First-principles data

According to DFT (r2SCAN), Mg<sub>3</sub>Ni<sub>2</sub>RhIn<sub>3</sub> [P-62m] has a bare Drude plasma energy of 4.78 eV, a minimum Drude plasma frequency over polarization directions of 4.63 eV, a lowest plasmon energy of 12.89 eV, a −Re(ε)/Im(ε) at a wavelength of 633 nm of 0.31, a solar absorptance of an opaque sample of 37 % and a visible transmittance T<sub>vis</sub> at a film thickness of 10 nm of 29 %.
At the DFT (r2SCAN) level, ZrIrP [Pnma] shows a Drude plasma frequency of 1.33 eV, a √⟨v_F²⟩ of 2.79 ×10⁵ m/s, a ρλ of 87.6 ×10⁻¹⁶ Ω m², an ω<sub>p</sub>,min of 1.22 eV, a maximum plasma frequency of 1.41 eV and a ρ × λ (best axis) of 78.3 ×10⁻¹⁶ Ω m².
According to r²SCAN+rVV10, rhombohedral SbI<sub>3</sub> has a size of the I NMR quadrupolar coupling C<sub>Q</sub> of 723 MHz and a highest I NQR frequency of 215 MHz.
According to hybrid DFT (HSE06), C<sub>10</sub>H<sub>8</sub>N<sub>2</sub>O<sub>2</sub> [Pc] has a calculated electronic band gap of 4.07 eV.
According to DFT (r2SCAN), Al<sub>2</sub>VO<sub>4</sub>(OH)<sub>3</sub> [C2/m] has a ΔE<sub>hull</sub> of 0.0 meV/atom, a cohesive energy (E<sub>coh</sub>) of 5.32 eV/atom and a volumetric mass density of 2.66 g/cm³.
According to DFT (r2SCAN), orthorhombic Co3 Er1 Si2 [Imma] has an atomic volume of 13.1 A^3/atom.
At the DFT (r2SCAN) level, AgIn<sub>5</sub>O<sub>8</sub> [F-43m] shows a mean Bader atomic volume of silver of 20.6 Å^3, a mean Bader atomic volume of indium of 12.7 Å^3 and a mean Bader atomic volume of oxygen of 13.8 Å^3.
According to r²SCAN+U, RbBaPuBr<sub>6</sub> [P-31c] has a calculated electronic band gap of 2.02 eV.
According to DFT (r2SCAN), CaB<sub>6</sub>O<sub>10</sub> [P2<sub>1</sub>/c] has a mean Bader atomic volume of calcium of 12.5 Å^3, a mean Bader atomic volume of boron of 1.4 Å^3 and a mean Bader atomic volume of oxygen of 15.3 Å^3.
At the DFT (r2SCAN) level, K3(B12H12)I [R-3m] shows a stiffness matrix element C<sub>11</sub> of 27.9 GPa, a stiffness matrix element C<sub>12</sub> of 11.7 GPa, a stiffness matrix element C<sub>13</sub> of 10.8 GPa, a stiffness matrix element C<sub>33</sub> of 24.9 GPa, a stiffness matrix element C<sub>44</sub> of 13.8 GPa and a stiffness matrix element C<sub>14</sub> of 3.0 GPa.
According to r²SCAN+rVV10, Cs2CrSe3 [Cmcm] has a Cr 3d projected DOS at the Fermi level (states/eV per Cr atom) of 0.92 and a Se 4p projected DOS at the Fermi level (states/eV per Se atom) of 0.47.
According to r²SCAN+U, Fe<sub>2</sub>(OH)<sub>3</sub>Cl [P2<sub>1</sub>/c] has an electron effective mass at 2° from the c axis of 0.43 mₑ, an electron effective mass m<sub>e</sub>* along the b direction of 0.44 mₑ and an electron mass in a direction 2° away from the perpendicular to the b–c plane of 0.46 mₑ.
At the DFT (r2SCAN) level, TaNb<sub>6</sub>Rh<sub>2</sub> [C2/m] shows an ε<sub>2</sub> at 3 eV excluding the intraband (Drude) term of 17 and an ε<sub>2</sub> at 5 eV excluding the intraband (Drude) term of 15.
In experiments on Cs2SO4 (Pnma), the formation enthalpy is -1443 kJ/mol, or -2.137 eV/atom (orthorhombic). According to DFT (r2SCAN), orthorhombic Cs<sub>2</sub>SO<sub>4</sub> has a formation energy per atom of -2.04 eV/atom.
According to r²SCAN+rVV10, Ca<sub>2</sub>Sn<sub>2</sub>Bi [P4/mbm] (remark: metallic, and in good metals electrons carry most of the heat) has a bulk/shear modulus ratio of 2.70, a P-wave velocity V<sub>P</sub> of 3.40 km/s, a transverse speed of sound of 1.69 km/s, an average acoustic velocity of 1.90 km/s, a Debye temperature (Θ<sub>D</sub>) of 182 K and a minimum lattice thermal conductivity κ<sub>min</sub> of 0.39 W m⁻¹ K⁻¹.
At the DFT (r2SCAN) level, ScZr<sub>3</sub>N<sub>4</sub> [Pm-3m] shows a shear modulus G of 170 GPa, an elastic modulus of 418 GPa, a Poisson coefficient of 0.23, a volumetric mass density of 6.55 g/cm³, a bulk modulus −V(∂P/∂V) of 254 GPa and an A^U of 0.12.